Simulation summary

r2SCAN ΔSCF on HSE06 geometries gives a Si atom (bonded to 3 Si at 2.35 to 2.39 Å; 0.0 Å from the defect's centre; 0.9 Å into the Si from the interface) at a Si dangling bond (backed by three Si, a centre of the Pb family) (charge -1; 0.9 Å into the Si from the interface) in a stack of structural model 2 of SiO2 on (001)-oriented Si (remark: atoms' shifts narrowly missed their lab check; one small model of the interface; the frozen core made Si's shifts 12% too large in test molecules) a ΔEB(Si 2p) referenced to the mean EB inside the Si without the defect of -1.48 eV.